- amorphous SiO₂ with a methylated surface, used as a model of SiOCH, having 2.8 Si-CH₃ and 1.4 OH per square nanometer, iodoethane adsorbed, cell footprint 1.45 nm², gas pressure set to 10 Pa: transition-state theory on HSE06-D3(BJ)//r2SCAN+rVV10 (remark: not checked against measurements; one patch of a glass that a learned potential made; the slab may have a lower form) log10 of the equilibrium fractional coverage by the intact molecule, ignoring reactions (250 °C) -6.7
- amorphous Si₃N₄ with 4.3×10¹⁴ cm⁻² NH₂ and 4.3×10¹⁴ cm⁻² NH, C6H6 adsorbed, cell footprint 1.16 nm², gas pressure set to 10 Pa: transition-state theory on HSE06-D3(BJ)//r2SCAN+rVV10 (remark: not checked against measurements; one patch of a glass that a learned potential made; the slab has a lower form) log10 of the equilibrium fractional coverage by the intact molecule, ignoring reactions (250 °C) -5.5